DFT results

Formula  Space group  System  Theory  Remark  Substitutional energy [eV]
InGaPSb  R3m  Zn substituting for Ga, 1 in 7  PBE  -  -0.20
Al6PAs4Sb  P3m1, No. 156  arsenic-site sulfur (site 3 of 4), 1 of 16 replaced  PBE  doubtful  0.22
LaAl2Ge2 (lanthanum aluminum germanide)  P-3m1, No. 164  lanthanum-site lutetium, 1 of 6 replaced  PBE  -  0.82
WMo3S6Se2  Cm, No. 8  molybdenum-site bismuth (site 3 of 3), 1 of 6 replaced  PBE  doubtful: it includes the strain energy of another functional's geometry  6.54
TaWS4 (tantalum tungsten sulfide)  P-6m2, No. 187  tantalum-site niobium, 1 of 4 replaced  PBE+D3(BJ)  -  -0.02
RuCuGa4  Pmmm  Pt substituting for Ru, 1 in 4  WC  doubtful: it includes the strain energy of another functional's geometry  -0.98
AlInGa2O6 (aluminum indium gallium oxide)  R3, No. 146  aluminum-site cadmium, 1 of 4 replaced  r2SCAN  -  7.48
Pb2TiNbO6 (lead titanium niobium oxide)  P4/mmm, No. 123  oxygen-site nitrogen (next to 1 Nb and 1 Ti), 1 of 18 replaced  PBEsol  doubtful  2.72
MgCdZn3O5 (magnesium cadmium zinc oxide)  R3m, No. 160  cadmium-site aluminum, 1 of 4 replaced  PET-MAD-S 1.6 (machine-learned potential)  -  -5.01
Ga3SbS4  I4/mmm, No. 139  antimony-site arsenic, 1 of 4 replaced  PET-MAD-S 1.6 (machine-learned potential)  -  0.02
ordered Hf0.75Ti0.25O2  Fmm2, No. 42  hafnium-site tantalum (4-fold site), 1 of 6 replaced  PET-OMat-S+D3(BJ) (machine-learned potential)  -  2.92
CdSnTe3 (cadmium tin telluride)  R3m, No. 160  tin-site antimony, 1 of 7 replaced  PBE  -  0.21
CsKAgGaF6  F-43m, No. 216  cesium-site barium, 1 of 4 replaced  PBE  -  -1.52
WGeSi  I4mm  As substituting for Si, 1 in 9  PBEsol  -  0.96
Ge2SbAsTe5  P3m1, No. 156  germanium-site indium (site 2 of 2), 1 of 8 replaced  r2SCAN  doubtful: it includes the strain energy of another functional's geometry  -0.62
α-ThSi2-type LaSi2  -  silicon-site indium, 1 of 20 replaced  LDA  doubtful: it includes the strain energy of another functional's geometry  0.62
GeSi4  Cm  Al substituting for Si (site 6 of 8), 1 in 24  r2SCAN  -  0.79
Nb2WMoS8 (niobium tungsten molybdenum sulfide)  Pmm2, No. 25  niobium-site indium (site 2 of 2), 1 of 4 replaced  LDA  doubtful: it includes the strain energy of another functional's geometry  4.65
SnSi5C6  Cm, No. 8  silicon-site aluminum (site 3 of 5), 1 of 10 replaced  revTPSS  doubtful: it includes the strain energy of another functional's geometry  1.26
ordered In0.5Al0.5Sb  R3m, No. 160  antimony-site tin (next to 3 Al and 1 In), 1 of 14 replaced  PET-OMAD-S (machine-learned potential)  -  0.78
M'-type YTaO4  -  oxygen-site chlorine (4-fold site), 1 of 16 replaced  SevenNet-0 (machine-learned potential)  -  4.44
ordered Ga0.5Al0.5Sb  Cm, No. 8  aluminum-site mercury, (11-20)-oriented, in-plane biaxial strain of -1.5%, 1 of 8 sites doped  PBE  -  0.97
stannite Cu2ZnSnS4  -  zinc-site antimony, 1 of 4 replaced  PET-OMAD-S+D3(BJ) (machine-learned potential)  -  2.72
ordered In0.5Sc0.5N  Cm, No. 8  nitrogen-site carbon (site 2 of 6), 1 of 18 replaced  PBEsol  -  3.64